Calculated properties

[HSE06 with spin–orbit coupling] monoclinic NH4AsO2 (P2_1/c), holes in the valence band: Seebeck coefficient at 900 K (doping 1e+18 per cm³) = 782 μV/K, Seebeck coefficient at 900 K (doping 1e+19 per cm³) = 584 μV/K, Seebeck coefficient at 900 K (doping 1e+20 per cm³) = 386 μV/K, Seebeck coefficient at 900 K (doping 1e+21 per cm³) = 188 μV/K
[r2SCAN with spin–orbit coupling] hexagonal SmMgTl (P-62m), holes in the valence band (remark: The undoped crystal's own electrons and holes change the coefficient by 10 μV/K or more up to 10²⁰ per cm³ at 300 K, up to 10²⁰ at 600 K and up to 10²¹ at 900 K, and the second set's often at heavier doping and lower temperature too. Those values, of which some even have their sign reversed, hang on the overlap, and on giving electrons and holes the same relaxation time. r2SCAN can close a real gap. In the DFT code and without spin-orbit coupling, HSE06 gives these bands no gap): Seebeck coefficient at 900 K (doping 1e+18 per cm³) = -22 μV/K, Seebeck coefficient at 900 K (doping 1e+19 per cm³) = -20 μV/K, Seebeck coefficient at 900 K (doping 1e+20 per cm³) = -9 μV/K, Seebeck coefficient at 900 K (doping 1e+21 per cm³) = 61 μV/K
[HSE06 with spin–orbit coupling] trigonal Sr3SeS2 (P-3m1), electrons as charge carriers: Seebeck coefficient at 900 K (doping 1e+18 per cm³) = -635 μV/K, Seebeck coefficient at 900 K (doping 1e+19 per cm³) = -437 μV/K, Seebeck coefficient at 900 K (doping 1e+20 per cm³) = -244 μV/K, Seebeck coefficient at 900 K (doping 1e+21 per cm³) = -85 μV/K
[HSE06 with spin–orbit coupling] orthorhombic MgB2C2 (Pnnm), holes in the valence band: Seebeck coefficient at 900 K (doping 1e+18 per cm³) = 676 μV/K, Seebeck coefficient at 900 K (doping 1e+19 per cm³) = 479 μV/K, Seebeck coefficient at 900 K (doping 1e+20 per cm³) = 289 μV/K, Seebeck coefficient at 900 K (doping 1e+21 per cm³) = 150 μV/K
[r2SCAN with spin–orbit coupling] orthorhombic BaTe2 (Pnma), electrons as charge carriers (remark: The undoped crystal's own electrons and holes change the coefficient by 10 μV/K or more up to 10¹⁸ per cm³ at 600 K and up to 10¹⁹ at 900 K, and the second set's often at heavier doping and lower temperature too. Those values hang on the gap, and on giving electrons and holes the same relaxation time. r2SCAN usually makes a gap too narrow. HSE06 gives these bands a gap of 0.76 eV): Seebeck coefficient at 900 K (doping 1e+18 per cm³) = -147 μV/K, Seebeck coefficient at 900 K (doping 1e+19 per cm³) = -289 μV/K, Seebeck coefficient at 900 K (doping 1e+20 per cm³) = -247 μV/K, Seebeck coefficient at 900 K (doping 1e+21 per cm³) = -80 μV/K
[HSE06 with spin–orbit coupling] trigonal Hf2SeS3 (P-3m1), electrons as charge carriers: Seebeck coefficient at 900 K (doping 1e+18 per cm³) = -683 μV/K, Seebeck coefficient at 900 K (doping 1e+19 per cm³) = -487 μV/K, Seebeck coefficient at 900 K (doping 1e+20 per cm³) = -305 μV/K, Seebeck coefficient at 900 K (doping 1e+21 per cm³) = -167 μV/K
[HSE06 with spin–orbit coupling] Mg7SiN6 (Ibam), electrons: Seebeck coefficient at 900 K (doping 1e+18 per cm³) = -476 μV/K, Seebeck coefficient at 900 K (doping 1e+19 per cm³) = -282 μV/K, Seebeck coefficient at 900 K (doping 1e+20 per cm³) = -115 μV/K
[r2SCAN with spin–orbit coupling] trigonal Nd2O2Se (P-3m1), holes in the valence band: Seebeck coefficient at 900 K (doping 1e+18 per cm³) = 654 μV/K, Seebeck coefficient at 900 K (doping 1e+19 per cm³) = 456 μV/K, Seebeck coefficient at 900 K (doping 1e+20 per cm³) = 265 μV/K, Seebeck coefficient at 900 K (doping 1e+21 per cm³) = 112 μV/K
[HSE06 with spin–orbit coupling] Cs2TeO3 (P321), holes: Seebeck coefficient at 900 K (doping 1e+18 per cm³) = 798 μV/K, Seebeck coefficient at 900 K (doping 1e+19 per cm³) = 599 μV/K, Seebeck coefficient at 900 K (doping 1e+20 per cm³) = 401 μV/K, Seebeck coefficient at 900 K (doping 1e+21 per cm³) = 200 μV/K
[r2SCAN with spin–orbit coupling] Sr3Ga3Ge2NbO14 (P321), holes (remark: The holes are so heavy that they may hop rather than move in bands, which the calculation assumes): Seebeck coefficient at 900 K (doping 1e+18 per cm³) = 828 μV/K, Seebeck coefficient at 900 K (doping 1e+19 per cm³) = 629 μV/K, Seebeck coefficient at 900 K (doping 1e+20 per cm³) = 431 μV/K, Seebeck coefficient at 900 K (doping 1e+21 per cm³) = 231 μV/K
[r2SCAN with spin–orbit coupling] tetragonal Ga2SbP (I-42d), electrons as charge carriers: Seebeck coefficient at 900 K (doping 1e+18 per cm³) = -650 μV/K, Seebeck coefficient at 900 K (doping 1e+19 per cm³) = -456 μV/K, Seebeck coefficient at 900 K (doping 1e+20 per cm³) = -267 μV/K, Seebeck coefficient at 900 K (doping 1e+21 per cm³) = -120 μV/K
[r2SCAN with spin–orbit coupling] Cd2SeS (P3m1), holes: Seebeck coefficient at 900 K (doping 1e+18 per cm³) = 669 μV/K, Seebeck coefficient at 900 K (doping 1e+19 per cm³) = 477 μV/K, Seebeck coefficient at 900 K (doping 1e+20 per cm³) = 288 μV/K, Seebeck coefficient at 900 K (doping 1e+21 per cm³) = 134 μV/K
[HSE06 with spin–orbit coupling] triclinic BiPd2O4 (P-1), electrons as charge carriers: Seebeck coefficient at 900 K (doping 1e+18 per cm³) = 130 μV/K, Seebeck coefficient at 900 K (doping 1e+19 per cm³) = 73 μV/K, Seebeck coefficient at 900 K (doping 1e+20 per cm³) = -242 μV/K, Seebeck coefficient at 900 K (doping 1e+21 per cm³) = -154 μV/K
[r2SCAN with spin–orbit coupling] orthorhombic RbLi(NH2)2 (Pnma), electrons as charge carriers: Seebeck coefficient at 900 K (doping 1e+18 per cm³) = -546 μV/K, Seebeck coefficient at 900 K (doping 1e+19 per cm³) = -350 μV/K, Seebeck coefficient at 900 K (doping 1e+20 per cm³) = -166 μV/K
[r2SCAN with spin–orbit coupling] YBiO3 (Pnma), electrons: Seebeck coefficient at 900 K (doping 1e+18 per cm³) = -785 μV/K, Seebeck coefficient at 900 K (doping 1e+19 per cm³) = -587 μV/K, Seebeck coefficient at 900 K (doping 1e+20 per cm³) = -388 μV/K, Seebeck coefficient at 900 K (doping 1e+21 per cm³) = -190 μV/K
[r2SCAN with spin–orbit coupling] trigonal BiB2O4F (P3_2), holes in the valence band (remark: The holes are so heavy that they may hop rather than move in bands, which the calculation assumes): Seebeck coefficient at 900 K (doping 1e+18 per cm³) = 850 μV/K, Seebeck coefficient at 900 K (doping 1e+19 per cm³) = 651 μV/K, Seebeck coefficient at 900 K (doping 1e+20 per cm³) = 453 μV/K, Seebeck coefficient at 900 K (doping 1e+21 per cm³) = 253 μV/K